Ba2SrTi3O9 (Amm2) by DFT-PBE (remark: doubtful: it includes the strain energy of another functional's geometry) => E_form -3.1 eV per atom
ScAl3N4 (P3m1) by DFT-r2SCAN (remark: doubtful: it includes the strain energy of another functional's geometry) => E_form -1.6 eV per atom
KLaHf2O6 (Pmm2, #25) by DFT-r2SCAN => E_form -3.5 eV per atom
Ta3Ti3C4 (P3m1, #156) by DFT-r2SCAN (remark: doubtful: it includes the strain energy of another functional's geometry) => E_form -0.7 eV per atom
Ga8P3As2Sb3 (P3m1, #156) by PET-MAD-S 1.6 (machine-learned potential) => E_form -0.3 eV per atom
Na2InSn (P6_3/mmc, #194) by DFT-PBE => E_form -0.1 eV per atom
PbSiAs2 (R3m, #160) by rev-vdW-DF2 => E_form 0.1 eV per atom
Sr2ZrTiO6 (Pmm2, #25) by DFT-r2SCAN (remark: doubtful) => E_form -3.5 eV per atom
HfTiSi4 (Amm2, #38) by DFT-PBE => E_form -0.6 eV per atom
TaNbAsP (Imm2) by DFT-PBE => E_form -0.8 eV per atom
calcite-type ScBO3 (R-3c) by r²SCAN+rVV10 => E_form -3.3 eV per atom
MnP-type PdSi (Pnma, #62) by PET-MAD-S 1.6 (machine-learned potential) => E_form -0.5 eV per atom [experiment: formation enthalpy -54 kJ/mol, or -0.28 eV/atom]